DFT results

rhombohedral Cu3ZnS8 in R-3
functional: r2SCAN, from the optical spectrum
free-carrier plasma frequency ωp: 3.48 eV

tetragonal Au2GaAl3 in P-4m2
functional: r2SCAN, from the optical spectrum
free-carrier plasma frequency ωp: 7.66 eV